formula, case, functional, remark, "vertical luminescence energy for conduction-band electron capture, initial defect charge 0 [eV]", "vertical optical ionization energy, electron to the conduction band, initial charge state -1 [eV]"
m-hafnium(IV) oxide, "phosphorus dopant on an oxygen site, on the O site with 3 Hf neighbours at a mean 2.08 Å, net spin 1 μB at charge 0 and 0 μB at charge -1", DFT (r2SCAN), one charge is never the lowest (negative U); such energies were too low in their lab check, 1.13, 2.92